crystal; space group; system; functional; remark; energy relative to the R3m order with 40% unlike pairs [meV/atom]
Ge2SeTe; R3m; R3m order with 55% unlike pairs; HSE; doubtful: it includes the strain energy of another functional's geometry; 15.41
AlAs5B2Ga2; R3m; R3m ordering, 10% unlike pairs; r²SCAN; -; 1.460